Task: estimate the r2SCAN on HSE06 geometries result for a carbon–silicon defect pair (C_O–Si_Hf) in monoclinic hafnium dioxide (space group P2_1/c, monoclinic) (charge +1, spin 1/2, on the O site with 4 Hf at a mean 2.20 Å, about C1 symmetry, nucleus: Hf with 7 O at 2.02 to 2.30 Å, 3.19 Å from the atom with the most spin) (remark: this charge is never the stable one; the isotropic part lacks core polarization).
Answer: isotropic ¹⁷⁷Hf hyperfine coupling a 15.6 MHz and axial ¹⁷⁷Hf hyperfine coupling b (A∥ = a + 2b) 1.06 MHz